Simulation summary

* EuAl2Ge2 (P-3m1, no. 164): r2SCAN calculated energy band gap 0.00 eV
* K3NaHf2O6 (C2/m, no. 12): HSE06 calculated energy band gap 6.13 eV
* La4SeBr5 (C2/m, no. 12): r²SCAN+rVV10 calculated energy band gap 0.00 eV
* CrF3 (Fd-3m): HSE06 calculated energy band gap 5.23 eV
* Pb2ZnF6 (P42/ncm, no. 138): r2SCAN calculated energy band gap 4.41 eV
* MgMnF6 (P-31c, no. 163): HSE06 calculated energy band gap 5.36 eV
* CeEuOS2 (P4/nmm, no. 129): HSE06 calculated energy band gap 0.00 eV
* Y2V2Co15 (R-3m, no. 166): r2SCAN calculated energy band gap 0.00 eV